DFT results

formula	space group	case	method	remark	result
KPbAs	P63/mmc	-	MACE-MPA-0 (machine-learned potential)	without LO-TO splitting	maximum zone-center phonon frequency (no LO-TO splitting) 111 1/cm
alpha-BeCl2	Ibam	+3% uniaxial strain along [001]	DFT-LDA	-	theoretical electronic band gap 6.1 eV